Simulation summary

Compound, Space group, Functional, Remark, Energy of mixing from HfSe3 and ZrSe3 in the P21/m structure [meV/atom]
ordered Hf0.5Zr0.5Se3, P-1, MS1, doubtful: it includes the strain energy of another functional's geometry, -0.064